Calculated properties

Al(CH₃CH(CH₂)CH₃)3I* → Al(CH₃CH(CH₂)CH₃)3* + I* on the Al/Sc-terminated Al₃Sc(111) surface was studied in harmonic transition-state theory on RPBE//rev-vdW-DF2, where its log10 of the backward rate constant in s⁻¹ (300 °C, per site at unit coverages) equals 10.5.

the gas-phase reaction HfCl3(NHEt) → HfHCl3 + HN=CHMe was studied in transition-state theory on r2SCAN-D4//PBE0-D3(BJ) (remark: not checked against measurements; the saddle lies below the separated products), where its log10 of the high-pressure rate constant in s⁻¹ (200 °C) equals -6.7, its log10 of the high-pressure rate constant in s⁻¹ (300 °C) equals -2.3 and its log10 of the high-pressure rate constant in s⁻¹ (400 °C) equals 0.0.

Within rev-vdW-DF2, F at a subsurface interstitial site of Si-terminated CoSi₂(111) (the most weakly bound atom of an adsorbed layer of 4.0 F atoms/nm² (2 per cell), with the others left on the surface, most stable site up to 2.58 Å deep) (remark: metastable, as a structure with a displaced host atom lies lower) is found to have a height of F above the clean surface's top atoms of -2.30 Å, a distance from F to the nearest Si of 1.73 Å, a distance from F to the nearest Co of 1.94 Å, a distance from F to the nearest other F of the layer of 5.31 Å and a Bader charge of F of -0.90 e.

Within HSE06 on r2SCAN geometries, a Zn atom (bonded to 4 O; 3.62 Å from the defect) at interstitial H (charge -1; as a hydroxyl; nearest metals Zn at 2.4 Å, Zn at 2.5 Å, In at 2.5 Å, In at 2.9 Å and In at 3.3 Å) in amorphous InGaZnO_x (In/Ga/Zn molar ratio 5/1/3) (remark: such values missed their lab check; a learned potential made the glass; it may ionize in a larger cell; metals trap two of the electrons, and in HSE06 such forms are almost never as stable as charge +1; includes a lasting rearrangement of the glass) is found to have a quadrupole coupling C_Q of ⁶⁷Zn of 21.2 MHz.

Within rev-vdW-DF2, an ordered monolayer of the phosphonic acid C12H27O3P (R-PO(OH)2 → RPO3H* + H*, R = dodecyl, H* on a surface anion) on unmodified WO₃(001) in the monoclinic phase (3.69 molecules per nm², 2 per cell) (remark: not checked against measurements; protons moved, so the layer isn't quite the equation's product) is found to have a reaction energy per molecule (from the uncoated surface and the gas, negative if favourable) of -2.80 eV and a reaction energy per area (from the uncoated surface and the gas, negative if favourable) of -10.3 eV/nm².

the CH₃CH(CH₃)NC(CH₃)NC(CH₂)CH₃ + O → CH₃CH(CH₃)NC(CH₃)NC(CH₂)CH₂ + OH reaction with all species adsorbed on Cu(111) was studied in harmonic transition-state theory on rev-vdW-DF2 (remark: this method missed its lab check on barriers), where its log10 of the forward rate constant in s⁻¹ (200 °C, per site at unit coverages) equals 9.4, its log10 of the forward rate constant in s⁻¹ (300 °C, per site at unit coverages) equals 9.9, its log10 of the forward rate constant in s⁻¹ (400 °C, per site at unit coverages) equals 10.2 and its log10 of the backward rate constant in s⁻¹ (300 °C, per site at unit coverages) equals 7.6.

Within LC-ωPBE-D3(BJ)/SMD//B3LYP-D4, the cleavage of the Sc–N bond by aqueous HF₂⁻ in the Sc(OH)₂(H₂O)-NHSc(OH)₂(H₂O) cluster model of ScN (3 further explicit waters, etchant at 1 mol/L, a path on which the metal first binds the new group) (remark: this method missed its lab check; includes the metal's uptake of water; the metal may hold too few waters; forms with a further bridge, which can be much lower, were left out) is found to have a Gibbs energy of the product complex relative to the separated reactants (25 °C) of -149.0 kJ/mol.

the gas-phase reaction HfCpCl3 + C6H5OH → Hf(OC6H5)Cl3 + CpH (second reactant: a molecular model of a phenolic hydroxyl; surface modeled: an oxidised carbon mask, or a resist) was studied in transition-state theory with Eckart tunneling on ωB97M-V//ωB97X-D3(BJ) (remark: not checked against measurements), where its log10 of the rate constant in cm³ molecule⁻¹ s⁻¹ (100 °C, high-pressure limit) equals -26.7, its log10 of the rate constant in cm³ molecule⁻¹ s⁻¹ (200 °C, high-pressure limit) equals -24.5, its log10 of the rate constant in cm³ molecule⁻¹ s⁻¹ (300 °C, high-pressure limit) equals -23.1 and its log10 of the rate constant in cm³ molecule⁻¹ s⁻¹ (400 °C, high-pressure limit) equals -22.0.